Computed values

| crystal | symmetry | method | result |
|---|---|---|---|
| PtRbAtO₆ | #149 | DFT (r2SCAN) | mean Bader basin volume V_Bader of Rb 27.2 Å^3; mean Bader basin volume V_Bader of Pt 12.2 Å^3; mean Bader basin volume V_Bader of At 12.8 Å^3; mean Bader basin volume V_Bader of O 15.8 Å^3 |
| Cs₈Sb₂S | #71 | r2SCAN+rVV10 | mean Bader basin volume V_Bader of Cs 40.7 Å^3; mean Bader basin volume V_Bader of Sb 66.1 Å^3; mean Bader basin volume V_Bader of S 45.6 Å^3 |
| CaK₂P₂O₆ | #12 | DFT (r2SCAN) | mean Bader basin volume V_Bader of K 18.8 Å^3; mean Bader basin volume V_Bader of Ca 11.8 Å^3; mean Bader basin volume V_Bader of P 5.4 Å^3; mean Bader basin volume V_Bader of O 17.1 Å^3 |
| Mg₃Rb₂I₈ | #12 | r2SCAN+rVV10 | mean Bader basin volume V_Bader of Rb 29.5 Å^3; mean Bader basin volume V_Bader of Mg 6.6 Å^3; mean Bader basin volume V_Bader of I 52.2 Å^3 |
| Ca2Pt3ZnSi4 | P-4m2 | DFT (r2SCAN) | mean Bader basin volume V_Bader of Ca 12.9 Å^3; mean Bader basin volume V_Bader of Pt 26.0 Å^3; mean Bader basin volume V_Bader of Zn 14.4 Å^3; mean Bader basin volume V_Bader of Si 14.0 Å^3 |
| Sn₆Co₆Zr | #191 | DFT (r2SCAN) | mean Bader basin volume V_Bader of Zr 15.6 Å^3; mean Bader basin volume V_Bader of Co 13.1 Å^3; mean Bader basin volume V_Bader of Sn 19.7 Å^3 |
| AmRa₂F₈ | #12 | DFT (r2SCAN) | mean Bader basin volume V_Bader of Ra 26.0 Å^3; mean Bader basin volume V_Bader of Am 15.3 Å^3; mean Bader basin volume V_Bader of F 14.4 Å^3 |
| ordered NiSb₁.₅As₀.₅ | #6 | DFT (r2SCAN) | mean Bader basin volume V_Bader of Ni 13.5 Å^3; mean Bader basin volume V_Bader of Sb 23.8 Å^3; mean Bader basin volume V_Bader of As 21.1 Å^3 |